Relaxed structures from a DFT study of these cases:
- a Si dangling bond (backed by three Si) with added O near the interface of nitrided SiO2 on Si(001)
- a Si dangling bond (backed by three Si) near the interface of nitrided SiO2 on Si(001)

They can include metastable forms and reference structures, such as a clean host or a free molecule. Learned potentials proposed many of the starting structures, and made any amorphous part.

A periodic cell (H4N9O80Si169, charge +1), relaxed in r2SCAN:
262
Lattice="12.1738 0 0 0 12.1738 0 0.1774 0.0424 29.7856" pbc="T T T"
O 0.757 5.768 0.126
O 4.873 9.849 0.178
Si 1.631 0.273 0.346
O 7.23 2.577 0.336
Si 10.71 11.725 0.317
Si 8.777 3.043 0.55
Si 4.043 5.376 0.54
Si 10.778 7.884 0.579
Si 6.375 10.366 0.588
Si 5.792 1.9 0.654
O 1.291 3.416 0.661
Si 8.497 6.996 0.715
Si 3.419 9.278 0.697
Si 0.087 6.342 1.543
Si 9.808 1.255 1.743
Si 1.427 2.2 1.742
Si 10.945 9.875 1.81
Si 4.867 3.661 1.901
Si 8.618 4.962 1.887
Si 3.765 7.285 1.867
Si 7.358 8.642 1.903
Si 6.115 0.026 2.011
Si 2.427 10.93 1.968
Si 11.66 1.827 3.098
Si 10.57 5.435 3.075
Si 1.847 6.749 3.11
Si 8.04 0.605 3.211
Si 3.097 2.956 3.243
Si 6.75 4.31 3.189
Si 5.564 7.912 3.228
Si 9.172 9.28 3.241
Si 0.6 10.297 3.236
Si 4.251 11.624 3.295
Si 9.863 7.314 4.443
Si 0.042 0.016 4.536
Si 7.384 2.463 4.537
Si 11.064 3.642 4.514
Si 2.436 4.873 4.478
Si 6.154 6.094 4.593
Si 1.258 8.493 4.579
Si 4.91 9.742 4.572
Si 3.706 1.233 4.687
Si 8.584 11.018 4.667
Si 1.845 0.603 5.95
Si 5.582 1.838 5.945
Si 9.22 3.064 5.881
Si 0.669 4.265 5.902
Si 4.276 5.469 5.867
Si 8.031 6.706 5.859
Si 11.606 7.908 5.91
Si 3.091 9.115 5.917
Si 6.729 10.367 5.94
Si 10.437 11.597 5.959
Si 9.807 1.253 7.287
Si 1.262 2.454 7.286
Si 4.916 3.669 7.268
Si 8.605 4.889 7.256
Si 0.051 6.089 7.272
Si 3.693 7.278 7.266
Si 7.381 8.514 7.253
Si 11.028 9.737 7.287
Si 2.48 10.936 7.279
Si 6.14 12.179 7.313
Si 7.988 0.607 8.633
Si 11.626 1.849 8.65
Si 3.094 3.05 8.634
Si 6.757 4.288 8.607
Si 10.414 5.497 8.638
Si 1.871 6.69 8.641
Si 5.535 7.885 8.599
Si 9.19 9.13 8.628
Si 0.682 10.313 8.649
Si 4.297 11.556 8.639
Si 3.67 1.21 9.98
Si 7.365 2.445 9.954
Si 11.031 3.683 9.998
Si 2.499 4.878 10.009
Si 6.151 6.095 10.001
Si 9.797 7.318 10.011
Si 1.268 8.495 10.036
Si 4.892 9.698 9.969
Si 8.58 10.946 9.993
Si 0.078 12.163 9.965
Si 5.522 1.825 11.274
Si 9.197 3.067 11.309
Si 6.719 10.294 11.299
Si 10.445 11.533 11.306
Si 1.865 0.594 11.371
Si 0.686 4.264 11.379
Si 4.318 5.521 11.377
Si 7.975 6.696 11.373
Si 11.604 7.905 11.405
Si 3.084 9.112 11.398
Si 9.869 1.221 12.582
Si 4.957 3.648 12.639
Si 6.058 12.13 12.581
Si 1.289 2.427 12.732
Si 8.592 4.856 12.714
Si 7.341 8.519 12.727
Si 12.216 6.063 12.752
Si 3.712 7.327 12.81
Si 11.005 9.753 12.753
Si 2.422 10.935 12.756
Si 7.983 0.538 13.727
Si 3.188 3.036 14.027
Si 6.758 4.216 14.042
Si 4.277 11.548 14.043
Si 11.623 1.81 14.074
Si 10.413 5.387 14.131
Si 1.83 6.715 14.149
Si 9.157 9.136 14.085
Si 5.566 7.923 14.189
Si 0.602 10.35 14.198
Si 7.425 2.264 15.126
Si 8.523 11.079 15.271
Si 3.766 1.223 15.412
Si 2.513 4.821 15.367
Si 9.806 7.263 15.362
Si 12.163 0.04 15.547
Si 10.989 3.557 15.544
Si 6.175 5.982 15.469
Si 4.957 9.84 15.522
Si 1.164 8.508 15.582
Si 5.851 1.265 16.535
Si 9.233 2.37 16.632
Si 7.956 6.872 16.726
Si 6.609 11.144 16.672
Si 10.066 12.159 16.692
Si 1.854 0.909 16.755
Si 0.867 3.871 16.752
Si 4.171 5.803 16.752
Si 3.168 8.882 16.803
Si 11.373 8.073 16.897
H 10.794 9.446 16.858
O 3.699 7.346 16.974
O 7.209 8.357 16.978
O 1.375 2.398 17.278
O 5.969 2.094 17.946
O 8.474 3.089 17.928
O 0.756 4.908 17.984
O 2.33 12.149 18.01
O 4.255 5.193 18.25
N 9.908 11.3 18.211
N 7.155 10.658 18.301
N 2.985 9.488 18.429
O 0.391 10.505 18.36
Si 6.996 8.97 18.484
Si 1.929 10.796 18.822
Si 7.314 2.372 18.851
Si 8.462 6.592 19.033
O 5.512 8.633 18.979
Si 8.403 11.557 19.069
O 7.945 0.923 19.16
Si 11.175 10.612 19.204
Si 11.211 7.496 19.277
O 8.08 8.174 19.396
O 7.238 5.644 19.47
Si 0.863 5.263 19.577
Si 4.039 8.735 19.61
N 10.011 6.251 19.692
O 0.485 6.853 19.694
Si 3.827 5.614 19.778
O 3.632 7.214 19.958
N 10.968 9.064 20.048
O 6.727 3.17 20.113
O 2.369 4.978 20.092
O 11.926 4.409 20.337
O 11.3 11.778 20.335
O 1.948 11.023 20.418
Si 6.59 4.702 20.611
O 8.749 11.139 20.593
O 4.998 5.039 20.72
Si 10.382 4.823 20.784
N 9.38 3.511 20.871
O 4.059 9.654 20.945
Si 10.055 11.772 21.392
Si 2.924 10.591 21.64
Si 10.72 9.096 21.787
O 9.756 0.992 22.027
O 7.344 5.113 21.973
Si 9.281 2.547 22.22
O 9.405 8.274 22.236
O 10.613 5.477 22.304
O 3.488 11.955 22.291
O 10.493 10.593 22.398
O 12.023 8.54 22.578
O 2.189 9.71 22.765
O 7.819 2.319 23.014
O 5.863 0.524 23.083
O 10.315 3.057 23.394
Si 7.056 5.708 23.434
Si 4.328 0.334 23.547
Si 10.993 4.507 23.545
O 5.461 5.57 23.53
O 0.432 4.383 23.638
O 7.436 7.275 23.602
Si 0.95 9.125 23.606
Si 8.75 8.224 23.725
Si 7.013 1.289 23.952
O 2.902 5.23 24.019
O 3.86 1.78 24.155
O 8.392 9.709 24.297
O 7.949 0.144 24.573
O 7.806 4.836 24.576
H 9.698 7.605 24.647
O 1.413 7.912 24.572
O 0.397 10.292 24.57
Si 1.573 4.626 24.723
Si 4.365 5.434 24.669
O 4.169 11.406 24.731
O 10.413 5.078 24.955
Si 8.746 11.052 25.133
O 10.309 11.482 25.095
O 6.197 1.973 25.236
Si 4.644 2.463 25.431
O 4.654 4.083 25.522
O 1.887 3.285 25.57
Si 9.011 4.667 25.645
O 4.477 6.784 25.56
Si 11.678 10.933 25.733
O 1.112 5.652 25.869
Si 0.898 7.223 25.942
O 5.362 9.381 25.883
Si 4.371 10.652 26.123
O 11.504 7.446 26.232
O 9.067 3.164 26.261
Si 5.26 7.863 26.475
O 0.376 12.062 26.496
O 2.983 10.021 26.706
O 8.367 10.789 26.692
O 6.738 7.355 26.811
N 3.789 2.031 26.901
O 8.744 5.656 26.887
O 11.266 9.899 26.905
Si 2.313 2.922 27.079
O 1.702 7.789 27.218
O 4.879 11.731 27.248
O 9.215 8.215 27.277
Si 10.816 8.419 27.308
O 10.822 1.51 27.507
Si 8.154 7.015 27.483
H 7.301 1.338 27.569
Si 9.413 2.283 27.568
Si 2.866 8.753 27.715
Si 12.263 0.854 27.756
N 8.242 1.07 27.833
O 1.189 2.015 27.779
O 4.305 7.991 27.79
Si 4.225 0.827 28.03
O 2.364 4.235 28.062
Si 8.446 11.571 28.097
O 9.552 3.314 28.842
O 11.357 8.116 28.797
O 9.858 11.357 28.899
O 2.972 0.376 28.971
O 5.348 1.46 29.018
O 7.309 10.865 29.021
O 7.925 6.805 29.066
H 5.137 5.619 29.174
O 2.551 9.204 29.232
N 0.225 0.099 29.349
Si 2.099 4.693 29.6

A periodic cell (H4N9O80Si169, net moment 1 μB), relaxed in HSE06:
262
Lattice="12.1738 0 0 0 12.1738 0 0.1774 0.0424 29.7856" pbc="T T T"
O 0.741 5.753 0.168
O 4.878 9.836 0.195
O 7.218 2.591 0.343
Si 1.615 0.297 0.384
Si 10.704 11.735 0.35
Si 8.765 3.049 0.58
Si 4.024 5.378 0.583
Si 10.771 7.88 0.621
Si 6.37 10.366 0.633
Si 5.783 1.915 0.687
O 1.29 3.399 0.67
Si 3.428 9.275 0.736
Si 8.499 6.991 0.753
Si 0.073 6.337 1.585
Si 9.797 1.264 1.758
Si 1.412 2.205 1.778
Si 10.945 9.883 1.823
Si 4.857 3.663 1.926
Si 8.614 4.962 1.912
Si 3.754 7.29 1.898
Si 7.353 8.642 1.92
Si 6.104 0.037 2.022
Si 2.423 10.935 1.973
Si 11.643 1.846 3.127
Si 10.56 5.444 3.113
Si 1.838 6.761 3.145
Si 8.029 0.618 3.234
Si 6.739 4.325 3.218
Si 3.082 2.971 3.274
Si 5.559 7.919 3.257
Si 9.169 9.289 3.258
Si 0.599 10.307 3.257
Si 4.238 11.645 3.314
Si 0.039 0.028 4.546
Si 7.38 2.476 4.549
Si 11.058 3.655 4.544
Si 2.431 4.888 4.502
Si 9.857 7.332 4.458
Si 6.147 6.109 4.615
Si 1.252 8.513 4.602
Si 4.899 9.763 4.579
Si 3.702 1.247 4.707
Si 8.58 11.03 4.674
Si 9.207 3.084 5.904
Si 0.666 4.286 5.931
Si 4.27 5.494 5.895
Si 8.024 6.73 5.878
Si 11.601 7.924 5.931
Si 3.09 9.139 5.937
Si 6.722 10.384 5.95
Si 1.838 0.624 5.969
Si 5.576 1.864 5.963
Si 10.431 11.616 5.972
Si 6.142 0.026 7.318
Si 9.806 1.272 7.296
Si 1.264 2.475 7.305
Si 4.915 3.696 7.286
Si 8.596 4.916 7.266
Si 0.05 6.112 7.292
Si 3.694 7.309 7.288
Si 7.373 8.54 7.264
Si 11.02 9.757 7.297
Si 2.478 10.96 7.295
Si 7.985 0.633 8.644
Si 6.749 4.322 8.627
Si 10.401 5.525 8.645
Si 5.537 7.926 8.628
Si 9.18 9.159 8.642
Si 11.62 1.874 8.663
Si 3.095 3.077 8.657
Si 1.875 6.719 8.663
Si 0.676 10.337 8.66
Si 4.302 11.585 8.652
Si 3.686 1.238 9.996
Si 7.363 2.475 9.962
Si 11.016 3.714 9.996
Si 2.507 4.91 10.034
Si 6.148 6.133 10.024
Si 9.787 7.343 10.018
Si 4.904 9.745 10.001
Si 8.576 10.977 10.005
Si 0.071 12.186 9.973
Si 1.271 8.528 10.051
Si 5.53 1.862 11.301
Si 9.186 3.1 11.317
Si 6.732 10.36 11.345
Si 10.436 11.568 11.321
Si 1.872 0.609 11.363
Si 0.661 4.304 11.364
Si 4.328 5.557 11.412
Si 7.971 6.734 11.394
Si 11.603 7.934 11.4
Si 3.093 9.15 11.416
Si 6.089 0.029 12.649
Si 9.845 1.257 12.594
Si 1.27 2.455 12.676
Si 4.981 3.682 12.677
Si 8.584 4.884 12.732
Si 7.344 8.562 12.747
Si 11.007 9.778 12.746
Si 12.214 6.102 12.756
Si 3.711 7.37 12.841
Si 2.444 10.974 12.779
Si 7.989 0.646 13.841
Si 11.63 1.819 14.028
Si 3.132 3.092 13.957
Si 6.771 4.268 14.1
Si 10.409 5.423 14.12
Si 9.176 9.178 14.087
Si 4.298 11.61 14.088
Si 1.821 6.742 14.153
Si 5.573 7.995 14.206
Si 0.613 10.353 14.186
Si 7.533 2.397 15.297
Si 8.53 11.11 15.299
Si 3.55 1.274 15.351
Si 2.518 4.845 15.365
Si 9.795 7.294 15.375
Si 12.105 0.026 15.5
Si 11.063 3.581 15.477
Si 6.17 6.057 15.493
Si 1.179 8.532 15.602
Si 4.964 9.9 15.571
O 4.588 1.732 16.561
Si 1.717 0.898 16.72
Si 9.426 2.406 16.671
Si 0.874 3.869 16.706
Si 4.174 5.824 16.711
Si 7.938 6.969 16.724
Si 6.662 11.183 16.715
Si 10.086 12.159 16.696
Si 6.15 1.319 16.801
Si 3.191 8.896 16.807
Si 11.378 8.078 16.889
H 10.783 9.443 16.944
O 3.714 7.364 17.003
O 7.24 8.468 17.035
O 1.296 2.388 17.292
O 2.278 12.133 17.948
O 0.722 4.894 17.96
O 9.035 3.18 18.106
O 4.232 5.177 18.208
N 9.976 11.331 18.248
N 3.02 9.491 18.449
O 0.42 10.432 18.398
N 7.219 10.764 18.375
Si 7.048 9.069 18.545
Si 1.956 10.796 18.808
Si 8.424 6.653 19.014
O 5.572 8.727 19.062
Si 8.495 11.639 19.116
Si 11.194 7.453 19.244
Si 11.204 10.557 19.215
O 8.233 1.065 19.327
O 8.133 8.233 19.428
Si 8.393 2.672 19.509
Si 0.846 5.216 19.536
O 7.172 5.783 19.523
Si 4.069 8.735 19.621
Si 3.815 5.587 19.724
N 9.963 6.183 19.667
O 0.431 6.781 19.726
O 6.914 3.25 19.89
O 3.71 7.188 19.944
O 2.348 4.974 20.068
N 10.964 9 20.06
O 11.894 4.328 20.287
O 1.995 11.069 20.397
O 11.357 11.682 20.393
Si 6.553 4.7 20.536
O 8.788 11.12 20.626
Si 10.378 4.779 20.699
O 4.957 4.912 20.656
N 9.4 3.288 20.796
O 4.028 9.61 20.989
Si 10.111 11.661 21.428
Si 2.911 10.589 21.639
Si 10.738 9.006 21.797
O 7.327 4.978 21.935
O 9.848 0.888 22.084
O 10.502 5.321 22.241
Si 9.322 2.385 22.308
O 9.427 8.191 22.264
O 3.48 11.94 22.311
O 10.505 10.489 22.436
O 12.037 8.462 22.598
O 2.132 9.737 22.754
O 7.862 2.214 23.033
O 5.842 0.51 23.085
O 10.39 2.996 23.338
Si 7.043 5.637 23.382
Si 10.992 4.475 23.537
O 5.447 5.53 23.468
O 7.435 7.2 23.536
Si 4.309 0.314 23.569
O 0.424 4.434 23.631
Si 0.934 9.118 23.621
Si 8.734 8.16 23.735
Si 6.987 1.222 23.988
O 2.899 5.254 24.017
O 3.849 1.761 24.169
O 8.375 9.638 24.325
O 7.786 4.771 24.532
O 7.905 0.06 24.583
Si 4.377 5.433 24.642
O 1.422 7.93 24.6
O 0.354 10.277 24.573
Si 1.577 4.652 24.729
H 9.649 7.525 24.677
O 4.169 11.392 24.752
O 10.359 5.025 24.913
O 10.272 11.431 25.101
O 6.183 1.958 25.228
Si 8.717 10.985 25.173
Si 4.628 2.458 25.439
O 4.665 4.079 25.481
O 4.539 6.785 25.512
O 1.893 3.313 25.566
Si 8.963 4.635 25.642
Si 11.648 10.91 25.753
O 1.105 5.67 25.866
O 5.356 9.391 25.917
Si 0.893 7.24 25.964
O 11.496 7.436 26.241
Si 4.359 10.657 26.161
O 9.046 3.147 26.272
Si 5.261 7.863 26.481
O 0.328 12.05 26.506
O 2.981 10.011 26.731
O 8.355 10.77 26.732
O 8.692 5.651 26.846
O 6.732 7.369 26.843
N 3.781 2.059 26.91
O 11.254 9.869 26.917
Si 2.294 2.938 27.089
O 1.683 7.802 27.24
O 9.214 8.185 27.267
Si 10.809 8.394 27.338
O 4.84 11.758 27.264
O 10.801 1.513 27.498
Si 8.146 7.003 27.506
Si 9.393 2.277 27.603
O 1.16 2.013 27.725
Si 2.863 8.745 27.743
Si 12.238 0.85 27.773
H 7.271 1.351 27.795
O 4.279 7.947 27.768
N 8.235 1.056 27.869
Si 4.209 0.86 28.063
O 2.332 4.236 28.082
Si 8.445 11.559 28.143
O 11.332 8.085 28.82
O 9.528 3.316 28.856
O 9.867 11.348 28.915
O 2.95 0.44 28.993
O 5.346 1.489 29.028
O 7.961 6.775 29.08
O 7.309 10.865 29.061
H 5.104 5.626 29.208
O 2.572 9.189 29.254
N 0.213 0.123 29.36
Si 2.085 4.689 29.636

A periodic cell (H4N9O80Si169, charge -1), relaxed in HSE06:
262
Lattice="12.1738 0 0 0 12.1738 0 0.1774 0.0424 29.7856" pbc="T T T"
O 0.74 5.754 0.154
O 4.878 9.833 0.192
Si 10.706 11.725 0.345
Si 1.621 0.287 0.377
O 7.22 2.585 0.353
Si 8.769 3.039 0.584
Si 4.024 5.367 0.584
Si 10.765 7.878 0.615
Si 6.373 10.358 0.623
Si 5.787 1.902 0.686
O 1.273 3.412 0.697
Si 3.424 9.272 0.724
Si 8.497 6.984 0.755
Si 0.071 6.332 1.572
Si 9.796 1.248 1.756
Si 1.413 2.191 1.773
Si 10.941 9.873 1.822
Si 4.857 3.648 1.923
Si 8.613 4.952 1.91
Si 3.754 7.284 1.886
Si 7.352 8.634 1.918
Si 6.107 0.023 2.019
Si 2.422 10.926 1.972
Si 11.646 1.822 3.12
Si 10.562 5.429 3.102
Si 1.838 6.742 3.131
Si 8.031 0.598 3.232
Si 6.74 4.306 3.214
Si 5.559 7.902 3.249
Si 3.084 2.947 3.267
Si 9.167 9.274 3.257
Si 0.598 10.287 3.251
Si 4.241 11.624 3.309
Si 9.855 7.313 4.448
Si 7.38 2.455 4.543
Si 11.057 3.634 4.53
Si 2.428 4.864 4.486
Si 0.036 12.178 4.538
Si 6.145 6.088 4.607
Si 1.249 8.489 4.59
Si 4.899 9.74 4.572
Si 3.702 1.223 4.7
Si 8.577 11.01 4.674
Si 9.209 3.06 5.895
Si 0.663 4.26 5.914
Si 4.266 5.462 5.878
Si 8.026 6.702 5.869
Si 11.599 7.9 5.92
Si 3.088 9.108 5.923
Si 6.72 10.357 5.946
Si 1.836 0.595 5.957
Si 5.576 1.836 5.956
Si 10.432 11.592 5.967
Si 9.804 1.247 7.288
Si 1.257 2.446 7.287
Si 4.912 3.665 7.273
Si 8.599 4.887 7.261
Si 0.042 6.082 7.274
Si 3.684 7.271 7.268
Si 7.372 8.509 7.254
Si 11.021 9.731 7.287
Si 2.474 10.927 7.278
Si 6.136 12.172 7.312
Si 7.983 0.6 8.634
Si 3.087 3.043 8.637
Si 6.748 4.286 8.613
Si 10.408 5.49 8.642
Si 1.864 6.684 8.643
Si 5.53 7.875 8.601
Si 9.184 9.125 8.628
Si 0.678 10.304 8.649
Si 4.291 11.549 8.638
Si 11.62 1.844 8.652
Si 3.667 1.204 9.979
Si 7.362 2.441 9.951
Si 11.029 3.678 9.998
Si 2.491 4.873 10.009
Si 6.144 6.091 10.009
Si 9.79 7.311 10.007
Si 1.261 8.485 10.035
Si 4.886 9.688 9.962
Si 8.576 10.939 9.989
Si 0.075 12.155 9.958
Si 5.515 1.82 11.271
Si 9.19 3.064 11.305
Si 6.716 10.284 11.291
Si 10.445 11.527 11.299
Si 1.859 0.586 11.367
Si 0.676 4.259 11.378
Si 4.307 5.515 11.378
Si 7.973 6.691 11.372
Si 11.601 7.895 11.399
Si 3.084 9.101 11.393
Si 9.867 1.216 12.569
Si 4.952 3.643 12.639
Si 6.055 12.119 12.568
Si 1.289 2.422 12.727
Si 8.59 4.851 12.717
Si 7.334 8.51 12.724
Si 11.001 9.745 12.742
Si 2.42 10.925 12.747
Si 12.211 6.058 12.755
Si 3.703 7.32 12.816
Si 7.98 0.527 13.709
Si 3.178 3.032 14.018
Si 6.75 4.213 14.03
Si 4.276 11.537 14.033
Si 11.615 1.804 14.056
Si 10.409 5.38 14.125
Si 1.821 6.708 14.141
Si 9.164 9.127 14.066
Si 5.569 7.914 14.179
Si 0.604 10.337 14.184
Si 7.42 2.252 15.103
Si 8.527 11.07 15.249
Si 3.761 1.213 15.394
Si 2.503 4.815 15.372
Si 9.793 7.259 15.363
Si 12.164 0.032 15.523
Si 10.988 3.543 15.535
Si 6.164 5.971 15.473
Si 4.952 9.826 15.512
Si 1.165 8.505 15.583
Si 5.847 1.246 16.499
Si 9.224 2.355 16.59
Si 6.621 11.128 16.635
Si 1.848 0.903 16.733
Si 0.852 3.857 16.728
Si 4.165 5.798 16.722
Si 7.946 6.864 16.708
Si 10.068 12.156 16.659
Si 3.171 8.874 16.789
H 10.794 9.457 16.849
Si 11.366 8.081 16.876
O 3.699 7.342 16.975
O 7.183 8.34 16.974
O 1.372 2.386 17.259
O 5.966 2.071 17.916
O 8.475 3.067 17.901
O 0.732 4.879 17.976
O 2.323 12.142 17.992
O 4.253 5.19 18.227
N 9.918 11.307 18.189
N 7.167 10.652 18.272
N 2.989 9.485 18.424
O 0.398 10.492 18.363
Si 6.995 8.968 18.469
Si 7.309 2.358 18.81
Si 1.936 10.793 18.809
Si 8.461 6.589 19.012
O 5.52 8.661 19.005
Si 8.408 11.555 19.032
O 7.938 0.913 19.136
Si 11.202 7.495 19.25
Si 11.172 10.607 19.182
O 8.078 8.169 19.378
O 7.246 5.646 19.48
Si 0.854 5.26 19.553
Si 4.036 8.731 19.601
Si 3.827 5.607 19.747
N 10.008 6.253 19.686
O 0.476 6.849 19.66
O 3.649 7.206 19.946
N 10.959 9.062 20.033
O 6.731 3.162 20.074
O 2.363 4.987 20.067
O 11.927 4.423 20.345
O 11.306 11.771 20.316
O 1.964 11.037 20.405
Si 6.587 4.686 20.589
O 8.755 11.147 20.561
O 4.992 5.017 20.691
Si 10.38 4.828 20.785
N 9.38 3.524 20.879
O 4.034 9.63 20.955
Si 10.055 11.778 21.359
Si 2.91 10.582 21.636
Si 10.702 9.107 21.765
O 9.768 0.996 21.998
O 7.307 5.079 21.975
Si 9.288 2.547 22.207
O 9.386 8.297 22.231
O 10.62 5.472 22.312
O 3.484 11.931 22.309
O 10.478 10.603 22.372
O 11.995 8.555 22.576
O 2.153 9.716 22.758
O 7.834 2.29 23.017
O 5.85 0.525 23.079
O 10.323 3.042 23.388
Si 7.046 5.693 23.428
Si 10.983 4.497 23.55
O 5.449 5.591 23.53
Si 4.325 0.316 23.56
O 7.451 7.253 23.594
Si 0.916 9.14 23.604
O 0.421 4.387 23.676
Si 8.747 8.223 23.721
Si 7.006 1.279 23.95
O 2.894 5.242 24.03
O 3.843 1.752 24.175
O 8.372 9.693 24.321
O 7.916 0.118 24.579
O 7.782 4.818 24.576
H 9.712 7.612 24.63
O 1.362 7.931 24.58
O 0.373 10.314 24.565
Si 1.572 4.639 24.744
Si 4.361 5.436 24.672
O 4.191 11.387 24.744
O 10.379 5.058 24.954
O 10.282 11.467 25.102
O 6.183 1.97 25.222
Si 8.72 11.04 25.155
Si 4.633 2.455 25.436
O 4.653 4.075 25.5
O 1.9 3.307 25.592
O 4.486 6.776 25.571
Si 8.982 4.652 25.652
Si 11.651 10.925 25.742
O 1.128 5.674 25.884
O 5.355 9.376 25.922
Si 0.877 7.238 25.957
Si 4.371 10.654 26.151
O 9.046 3.161 26.291
O 11.484 7.413 26.265
Si 5.246 7.856 26.503
O 0.334 12.048 26.52
O 2.985 10.026 26.726
O 8.356 10.8 26.717
N 3.791 2.044 26.916
O 8.706 5.65 26.881
O 6.716 7.351 26.862
O 11.248 9.865 26.888
Si 2.308 2.925 27.102
O 1.675 7.828 27.221
O 9.197 8.196 27.274
Si 10.795 8.399 27.33
O 4.859 11.746 27.264
O 10.812 1.523 27.515
Si 8.139 7.001 27.511
Si 9.402 2.287 27.604
H 7.285 1.353 27.737
Si 2.853 8.762 27.737
Si 12.244 0.85 27.78
O 1.177 2.002 27.756
O 4.272 7.971 27.797
N 8.244 1.066 27.881
Si 4.22 0.844 28.059
O 2.348 4.219 28.102
Si 8.449 11.566 28.134
O 11.318 8.114 28.82
O 9.541 3.316 28.871
O 9.87 11.346 28.91
O 2.964 0.414 28.996
O 5.35 1.472 29.034
O 7.947 6.786 29.089
O 7.319 10.859 29.056
H 5.101 5.607 29.205
O 2.557 9.205 29.251
N 0.217 0.111 29.365
Si 2.083 4.683 29.643
